Simulation summary

crystal & space group & case & functional & remark & result \\
\hline
m-ZrO$_{2}$ & - & manganese replacing zirconium (Mn$_{\mathrm{Zr}}$), charge -2, spin 5/2, about C1 symmetry, nucleus: O with 3 Zr at 2.10 to 2.19 Å and 1 Mn at 2.45 Å, 2.45 Å from the atom with the most spin & r2SCAN on HSE06 geometries & - & e²qQ/h for ¹⁷O 1.30 MHz; net spin within the atom's Voronoi cell 0.031 electrons \\
fifth transition state in the aqueous cleavage of the Si-N bond of Si(NH2)2(OH)-NHSiH3 (a cluster model of silicon nitride) by acid hydrolysis with H3O⁺ & - & 2 further explicit waters, etchant at 1 mol/L, associative path; at this point: Si-N breaks & ωB97M-V/SMD//B3LYP-D4 & - & Wiberg bond order (WBO) of the silicon–nitrogen bond to the leaving group 0.17; IAO partial charge of the central Si 1.82 e; IAO partial charge of the leaving nitrogen atom -0.98 e \\
zinc-blende GaP & - & niobium replacing gallium (Nb$_{\mathrm{Ga}}$), charge +1, spin 1/2, about D2d symmetry, nucleus: Ga with 4 P at 2.35 to 2.41 Å, 3.88 Å from the atom with the most spin, mean of 4 alike & DD-PBE0 on HSE06 geometries & the isotropic part lacks core polarization & isotropic hyperfine parameter a(⁶⁹Ga) 4.15 MHz; axial hyperfine coupling constant b of ⁶⁹Ga (with A∥ = a + 2b) -0.75 MHz \\
HfS$_{2}$ monolayer on a polar CuBiP$_{2}$S$_{6}$ monolayer & - & √3×√3 on 1×1 cells, rotated by 30°, the polar layer strained to fit, the polar layer's dipole towards HfS2, which lies on its side with the Cu & optB86b-vdW & not checked against measurements; this method probably binds layers somewhat too strongly & interlayer binding energy per unit area 21.62 meV/Å² \\
SiH$_{2}$I$_{2}$ adsorbed on hydroxylated wurtzite ZnO(0001) with 5.6 bridging OH per nm² & - & coverage 0.92 per nm², intact & rev-vdW-DF2//r2SCAN+rVV10 & not checked against measurements; the slab has an unscreened polarization field; at best metastable, as a reacted form is lower in r2SCAN+rVV10; a bond of the surface opens & E$_{slab}$+ads − E$_{slab}$ − E$_{ads}$,free -1.50 eV \\
4H-SiC & - & zinc interstitial defect (Zn$_{\mathrm{i}}$), 4H polytype, neutral, 1e20 defects/cm³ & PBEsol (partly with r2SCAN force constants) + T-matrix and Boltzmann transport & the same calculation in r2SCAN missed its lab check; from a small supercell, whose images affect the defect strongly & average phonon-defect relaxation rate 1/τ at 2 THz, force-constant change only 0.12 ns⁻¹; average phonon-defect relaxation rate 1/τ at 3 THz, force-constant change only 0.67 ns⁻¹; average phonon-defect relaxation rate 1/τ at 4 THz, force-constant change only 2.7 ns⁻¹; average phonon-defect relaxation rate 1/τ at 6 THz, force-constant change only 34 ns⁻¹; average phonon-defect relaxation rate 1/τ at 8 THz, force-constant change only 140 ns⁻¹; average phonon-defect relaxation rate 1/τ at 12 THz, force-constant change only 130 ns⁻¹ \\
the aqueous cleavage of the Si-Si bond of SiH3-SiH3 (a cluster model of silicon) by F⁻ & - & 6 further explicit waters, etchant at 1 mol/L, associative path & ωB97M-V/SMD//B3LYP-D4 & this method missed its lab check; rough, as its top isn't a saddle & ΔE‡_elec(gas) contribution to ΔG‡ (25 °C) 34.4 kJ mol⁻¹; contribution of implicit solvation to the free energy of activation at 25 °C 9.7 kJ mol⁻¹; zero-point energy contribution to the Gibbs free energy of activation at 25 °C -3.2 kJ mol⁻¹; ΔH‡_thermal (25 °C, excl. ZPE) 5.7 kJ mol⁻¹; entropic barrier −TΔS‡ at 25 °C 33.8 kJ mol⁻¹ \\
Al–N(CH$_{3}$)$_{2}$ bond cleavage in Al(N(CH$_{3}$)$_{2}$)(Cp)*, giving Al(Cp)* and N(CH$_{3}$)$_{2}$*, on Al-terminated NiAl(100) & - & - & harmonic transition-state theory on optB88-vdW//rev-vdW-DF2 & the same calculation in rev-vdW-DF2 missed its lab check on barriers; an adsorbate's ring lies on the surface, and has nearly left its metal & log10 of the forward rate constant in s⁻¹ at 200 °C 1.6; log10 of the forward rate constant in s⁻¹ at 300 °C 3.6; log10 of the forward rate constant in s⁻¹ at 400 °C 5.0; log10 of the reverse reaction rate per site in s⁻¹ at unit coverages and 300 °C 4.5 \\
amorphous HfO$_{2}$ with 6.7 OH groups/nm² & - & C atom (bonded to 3 H and N; one of 2 alike) of intact adsorbed SiH3(NMe2), coverage 0.84 per nm² & r2SCAN ΔSCF on r2SCAN+rVV10 geometries & not checked against measurements; one small patch, and a learned potential made the glass & core-level C 1s binding-energy shift (relative to C bonded to 3 H and N in gaseous SiH3(NMe2)) -1.07 eV; initial-state part of the C 1s shift (relative to C bonded to 3 H and N in gaseous SiH3(NMe2)) 0.22 eV; final-state (screening) part of the C 1s shift (relative to C bonded to 3 H and N in gaseous SiH3(NMe2)) -1.29 eV \\
Pd2 Si1 & P$\bar{6}$2m & vacancy-mediated migration of germanium, on Pd's site, paired with a vacancy of Pd & r2SCAN & not checked against measurements; activation energies built on it missed their lab check & migration energy in the (001) plane 1.16 eV; upper limit on the migration energy for diffusion in all three dimensions 1.98 eV; energy of the highest solute–vacancy exchange transition state above the lowest-energy solute–vacancy pair 1.06 eV \\
ordered Hf$_{0.5}$Zr$_{0.5}$O$_{2}$ & Pc & lanthanum-tungsten pair (La$_{\mathrm{Hf}}$–W$_{\mathrm{Hf}}$), polar orthorhombic phase, Hf and Zr in alternate (001) planes, charge -2, spin 3/2, about C1 symmetry, nucleus: Zr with 7 O at 2.08 to 2.22 Å, 3.43 Å from the atom with the most spin & HSE06 & hardly checked against measurements for such a metal; the isotropic part is numerically unsure by about 3 MHz; the isotropic part lacks core polarization & ⁹¹Zr hyperfine interaction tensor eigenvalue closest to zero -5.97 MHz; ⁹¹Zr principal hyperfine coupling constant of intermediate magnitude -6.65 MHz; zirconium-91 principal hyperfine coupling (largest in magnitude) -7.37 MHz \\
amorphous gallium zinc oxide with an atomic Ga:Zn ratio of 2:1 & - & O atom (bonded to 3 Ga and 1 Zn; 2.60 Å from the defect) at an O vacancy (charge 0; the missing O was bonded to 2 Ga and 1 Zn; nearest metals Ga at 1.5 Å, Ga at 1.5 Å, Zn at 2.3 Å, Ga at 2.9 Å and Ga at 3.3 Å) & r2SCAN & not checked against measurements; a learned potential made the glass; with the core hole its sign may differ & initial-state O 1s core-level binding energy shift relative to the O average in the defect-free film 0.36 eV; O 1s binding energy shift in the initial-state approximation, relative to the same atom without the defect 0.11 eV \\
gaseous GaH2 & - & name: gallium dihydride & binary-encounter-Bethe (BEB) theory on G0W0 levels//ωB97X-D3(BJ) & this method missed its lab check & peak electron-impact TICS 4.57 Å² \\
alpha-Al2O3 & R-3c & Hf on Al's site next to Zr on Al's site, charge +1, spin 1/2, about C3 symmetry, nucleus: O with 3 Al at 1.84 to 1.99 Å and 1 Zr at 2.02 Å, 2.02 Å from the atom with the most spin, mean of 3 alike & DD-PBE0 on HSE06 geometries & the sign means little, as η is near 1 & e²qQ/h for ¹⁷O 2.52 MHz \\
gaseous LaCl2(OEt) & - & name: dichloro(ethoxo)lanthanum & ωB97M-V//ωB97X-D3(BJ) & - & E(cation//cation) − E(cation//neutral) -0.81 eV; anion relaxation energy (E$_{relaxed}$ − E$_{neutral}$ geometry) -0.08 eV \\
gaseous SiI(NMe2)2 & - & name: bis(dimethylamido)iodosilicon & G0W0@ωB97X-D3(BJ)//ωB97X-D3(BJ) & not checked against measurements & BE of occupied level 7 (levels counted from the highest, degeneracies grouped) 10.4 eV; BE of occupied level 8 (levels counted from the highest, degeneracies grouped) 11.4 eV; BE of occupied level 9 (levels counted from the highest, degeneracies grouped) 11.8 eV; BE of occupied level 10 (levels counted from the highest, degeneracies grouped) 12.6 eV; BE of occupied level 11 (levels counted from the highest, degeneracies grouped) 13.3 eV; BE of occupied level 12 (levels counted from the highest, degeneracies grouped) 14.1 eV \\
reaction Al(CH3)3* → Al(CH3)2* + CH3* on Al-terminated γ-TiAl(110) precovered with 17.5 F per nm² & - & 1.37 nm² cell & harmonic transition-state theory on r2SCAN+rVV10//rev-vdW-DF2 & the same calculation in rev-vdW-DF2 missed its lab check on clean surfaces' barriers; the surface itself rearranges; an adsorbed state may be short-lived; the layer has a lower arrangement that the search missed; the barrier may be too high, as the path starts above the reactants' lowest state; the search may have missed a lower arrangement of the layer; may include a further rebuilding of the surface; the slab's lower magnetic state isn't used & log10 of the forward rate constant in s⁻¹ at 200 °C 5.4; log10 of the forward rate constant in s⁻¹ at 300 °C 6.6; log10 of the forward rate constant in s⁻¹ at 400 °C 7.4 \\
H-terminated Si(100)-(2×1) (one H per dimer atom) & - & band of the Si-H stretch of SiH bonded to three Si (the lower in wavenumber of 2 such; one mode per cell) at the reacting site after the step Si-H* + Mo(NtBu)2(NMe2)2 → Si-Mo(NtBu)2(NMe2)* + HNMe2, 1.2 nm² cell & PBEsol & the product may have lower forms & harmonic frequency 2070 cm^-1 \\
the aqueous oxidation of the Ge-H bond of Ge(GeH3)3-H (a cluster model of germanium) by H2O2 with HCl & - & 3 further explicit waters, etchant at 1 mol/L, its parts already together, one-step oxidation & LC-ωPBE-D3(BJ)/SMD//B3LYP-D4 & this method missed its lab check; ωB97M-V's barriers for Ge and SiGe are far above those from measured etch rates & maximum Gibbs energy rise from the reactants or any minimum to a later transition state at 25 °C 142.1 kJ mol⁻¹; log10 of the Eyring rate constant per bond (s⁻¹) at 25 °C and 1 M preassociated etchant -12.1 \\
Co replacing Si at the Σ3 (112)[1$\bar{1}$0] symmetrical tilt grain boundary in C1 CoSi$_{2}$ & - & substituting for Si 1.3 Å from the boundary plane, one antisite atom per 1.04 nm² & r2SCAN & not checked against measurements & segregation energy from substitutional solution in the CoSi$_{2}$ bulk (negative when the solute is bound) -0.79 eV \\
initially bare Ta(110), after adsorbing 6.5 Cl per nm² & - & removal of one surface atom as Ta(g), 0.92 nm² cell & rev-vdW-DF2//r2SCAN+rVV10 & not checked against measurements; an upper bound & removal energy at the easiest site found, with any ligands taken from the surface 9.27 eV \\
Ga1 In1 O4 Zn1 & P2/m & lithium-tin pair (Li$_{\mathrm{Zn}}$–Sn$_{\mathrm{Ga}}$), Ga and Zn ordered in rows, charge +1, spin 1/2, about C1 symmetry, nucleus: Zn with 4 O at 1.92 to 1.97 Å, 2.57 Å from the atom with the most spin & HSE06 & - & ⁶⁷Zn quadrupolar coupling constant C$_{Q}$ -8.21 MHz; EFG asymmetry parameter η 0.64; net spin within the atom's Voronoi cell 0.006 electrons; PAW-sphere s spin population of the atom -0.004 electrons; atomic p spin population ρ$_{p}$ (PAW sphere) -0.005 electrons; d-orbital spin population in the atom's PAW sphere 0.015 electrons \\
Ti substituting for Al at the coincidence interface of Al3Sc(111) with two sheets of graphene & - & substituting on the most open Al site, one solute atom per 0.87 nm², matched at 3:16 surface cells, rotated by 30°, graphene strained by 1.8% and 1.8% & r2SCAN+rVV10 & not checked against measurements; an idealized interface, with no sites tried inside the graphene & segregation energy from substitutional solution in the Al$_{3}$Sc bulk (negative when the solute is bound) 0.11 eV \\
Ga vacancy decorated with H near the interface of an Al$_{2}$O$_{3}$ overlayer on GaN(0001) & - & 0.8 Å into the GaN from interface 1, the Ga face, (0001), of GaN against Al2O3 & HSE06 & one site in one model; this method missed its lab check & E$_{t}$ − E$_{v}$ (-1/-2), GaN 1.75 eV \\